Simulation summary

| Crystal | System | Method | Remark | Sb p level center in the VB relative to the VBM [eV] | Bottom of the Sb p level in the valence band (above the valence band edge) [eV] | top of the Sb p level in the valence band above the valence band edge [eV] | Filling of the Sb p level in the valence band [%] | Share on Sb of the Sb p level in the valence band [%] |
|---|---|---|---|---|---|---|---|---|
| CdTe (F-43m) with Sb on 3.12% of the Te sites (4.5×10²⁰ cm⁻³) | periodic array of neutral dopants, at the undoped r2SCAN+rVV10 lattice, no spin-orbit coupling | TASK on r²SCAN geometries | not checked against measurements | -0.27 | -0.41 | -0.15 | 98 | 29 |